First-principles data

TiNiGa (P$\bar{6}$2m) by r2SCAN meta-GGA (remark: has imaginary modes; without LO-TO splitting) → maximum zone-center phonon frequency (no LO-TO splitting) 276 cm^-1